{"formula": "Si2N2O", "sg": "Cmc21", "xc": "vdW-DF", "calculated direct band gap [eV]": 5.473}
{"formula": "chalcopyrite MgSiAs2", "xc": "PBEsol", "lowest zone-center optical phonon frequency (negative if imaginary) [cm⁻¹]": 71.12, "κl,avg (300 K) [W m-1 K-1]": 11.62, "lattice thermal conductivity perpendicular to the c axis at 300 K [W m-1 K-1]": 11.95, "κL along the c axis at 300 K [W m-1 K-1]": 10.94, "isotopically pure lattice thermal conductivity κ_pure at 300 K, averaged over x, y and z [W m-1 K-1]": 11.73}
{"formula": "L12 VRh3", "xc": "PET-OMAD-S (machine-learned potential)", "remark": "without LO-TO splitting", "highest-frequency Γ mode without LO–TO splitting [cm⁻¹]": 235}
{"formula": "Bi4Se3STe2", "sg": "Pm", "xc": "r2SCAN", "remark": "doubtful", "harmonic mean of the directional hole effective masses [m_0]": 0.426}
{"formula": "ZrCuAg", "sg": "No. 129", "xc": "MACE-MPA-0 (machine-learned potential)", "remark": "doubtful: it relaxed to a cell whose proportions differ from the given one's by over 8%", "GH [GPa]": 29.72, "Hill Young's modulus EH [GPa]": 80.44, "elastic stiffness constant C11 [GPa]": 126.6, "elastic stiffness constant C12 [GPa]": 77.36, "elastic stiffness constant C13 [GPa]": 84.67, "elastic stiffness constant C33 [GPa]": 91.47}
{"formula": "PbBe4SSe4", "sg": "No. 119", "case": "on the lattice of CdBe4SSe4", "xc": "HSE06", "average nearest-neighbor distance ⟨dNN⟩ [Å]": 2.235, "mean bond length between the Pb site and its 4 nearest neighbours [Å]": 2.839}
{"formula": "Ru2Rh", "sg": "No. 15", "case": "on the lattice of Ru2Ni", "xc": "LDA", "density of states N(E) averaged over approximately EF ± 0.2 eV [states/eV per atom]": 0.779}
{"formula": "GaAl5Sb6", "sg": "No. 25", "xc": "r2SCAN", "crystal density [g/cc]": 4.395, "average nearest-neighbor distance ⟨dNN⟩ [Å]": 2.671, "unit-cell parameter a [Å]": 4.370, "b [Å]": 13.11, "lattice constant c [Å]": 6.166, "mean bond length between the Sb site and its 4 nearest neighbours [Å]": 2.674}
{"formula": "rhombohedral Al4C3", "case": "+3.6% shear strain between [0001] and [11-20]", "xc": "PBEsol", "static dielectric constant": 17}
{"formula": "Ti3Mo", "sg": "No. 63", "xc": "BEEF-vdW", "density of states N(E) averaged over approximately EF ± 0.2 eV [states/eV per atom]": 1.498}
{"formula": "BeCd2O3", "sg": "No. 44", "case": "-2.4% biaxial strain in the (001) plane, other dimensions held", "xc": "PBEsol", "calculated bandgap [eV]": 0.5}
{"formula": "Zr8Pt2AgAu", "sg": "No. 139", "case": "-0.8% biaxial strain in the (100) plane", "xc": "MACE-MPA-0 (machine-learned potential)", "elastic strain energy [meV/atom]": 1.472, "⟨σ∥⟩ (tension positive) [GPa]": -1.478}
{"formula": "NaCu2VSe4", "sg": "No. 111", "xc": "mBJ", "remark": "doubtful", "me* [m_0]": 3.48}
{"formula": "LaPtSi2", "sg": "No. 166", "xc": "r2SCAN", "atomic volume [Å3/atom]": 20}
{"formula": "SrPdSb", "sg": "No. 187", "case": "+3% uniaxial strain along [1-100]", "xc": "PET-OMAD-S (machine-learned potential)", "elastic strain energy [meV/atom]": 3.904, "uniaxial stress (tension positive) [GPa]": 1.540}
{"formula": "ordered In0.5Ga0.5Te", "sg": "No. 8", "xc": "GAM", "remark": "doubtful: it relaxed to a cell whose proportions differ from the given one's by over 8%", "maximum zone-centre phonon frequency ω_max of the modelled cell [cm⁻¹]": 200.5}